{"formula": "stibnite antimony sulfide", "sg": "Pnma, No. 62", "case": "substitutional Ge impurity at the Sb site, on the 4c site with 5 S neighbours at a mean 2.70 Å", "xc": "DD-RSH-CAM", "distance from the Ge atom to its nearest neighbour, S (charge +1) [Å]": 2.19, "displacement of the Ge atom from the lattice site (charge +1) [Å]": 0.99, "distance from the Ge atom to its nearest neighbour, S (charge -1) [Å]": 2.38, "displacement of the Ge atom from the lattice site (charge -1) [Å]": 0.03}